First-principles data

| crystal | space group | observed | functional | result |
|---|---|---|---|---|
| trigonal RbCdRhBr<sub>6</sub> | P312, #149 | - | r2SCAN+rVV10 | energy above hull 60 meV/atom; cohesive energy 2.88 eV/atom; density 4.31 g/cm³ |
| tetragonal CdBeTe<sub>2</sub> | I-42d, #122 | - | r2SCAN meta-GGA | r2SCAN gap without the coupling 2.35 eV |
| orthorhombic La<sub>3</sub>Mg<sub>4</sub>Si<sub>4</sub> | Immm, #71 | - | r2SCAN meta-GGA | plasma frequency 2.44 eV; rms Fermi velocity 3.23 ×10⁵ m/s; resistivity times mean free path 32.6 ×10⁻¹⁶ Ω m²; lowest plasma frequency 2.36 eV; highest plasma frequency 2.57 eV; resistivity times mean free path along best axis 31.5 ×10⁻¹⁶ Ω m² |
| CsThTe2Br | P21/m | - | r2SCAN+rVV10 | field gradient Vzz (Cs) -4.75 ×10²¹ V/m²; field gradient's asymmetry (Cs) 0.30; quadrupole coupling size (Cs) 0.394 MHz; highest NQR line (Cs) 0.084 MHz; field gradient Vzz (Th) 6.36 ×10²¹ V/m²; field gradient's asymmetry (Th) 0.13 |
| rhombohedral NdMg<sub>2</sub>Ni<sub>9</sub> | R-3m, #166 | - | r2SCAN meta-GGA | electrons per atom (filled shells, Nd 5d) 2.7; band centre from the Fermi level (filled shells, Nd 5d) -2.95 eV; electrons per atom (filled shells, Ni 3d) 8.9; band centre from the Fermi level (filled shells, Ni 3d) -1.91 eV |
| triclinic BaSiO<sub>3</sub> | P-1, #2 | BaSiO3 (P212121): refractive index = 1.67 | r2SCAN shifted to the HSE06 gap | refractive index at long wavelengths 1.67; electronic permittivity 2.77; refractive index at 589 nm 1.68; birefringence at long wavelengths 0.015; birefringence at 589 nm 0.015; Abbe number 62 |
| orthorhombic Cu<sub>5</sub>Al<sub>3</sub> | Cmmm, #65 | - | r2SCAN meta-GGA | mean Bader charge (Cu) -0.95 e; mean Bader charge (Al) 1.58 e |
| tetragonal Ba<sub>2</sub>AlMoO<sub>6</sub> | I4/mmm, #139 | - | r2SCAN+U | electron mass (in the ab plane) 1.7 m_e; electron mass (along c) 0.93 m_e |
| orthorhombic Nb<sub>14</sub>RuIr | Cmmm, #65 | - | r2SCAN meta-GGA | unscreened plasma energy of free electrons 6.06 eV; least unscreened plasma energy over polarisations 5.23 eV; lowest plasmon 11.27 eV; plasmonic quality −ε1/ε2 at 633 nm 0.35; sunlight absorbed by an opaque piece 31 %; daylight through a 10 nm film 16 % |
| monoclinic Ca<sub>2</sub>MnRhO<sub>6</sub> | C2/m, #12 | - | r2SCAN+U | nearest neighbours (Mn–O) 1.90 Å; nearest neighbours (Rh–O) 1.98 Å; nearest neighbours (Ca–O) 2.27 Å |
| CuGa2Se3Cl | Cm | - | r2SCAN+rVV10 | electron mass (along b) 0.16 m_e; electron mass (at 17° from c) 0.25 m_e; electron mass (at 17° from the normal to the bc plane) 0.30 m_e |
| Cs4RbBr5 | Immm | - | r2SCAN+rVV10 | field gradient Vzz (Rb) -1.38 ×10²¹ V/m²; field gradient's asymmetry (Rb) 0.79; quadrupole coupling size (Rb) 4.44 MHz; highest NQR line (Rb) 2.44 MHz |